First-principles data

r2SCAN gives SrVAs2 in P21/c an average distance from the As site to its 2 nearest neighbors of 2.370 Å.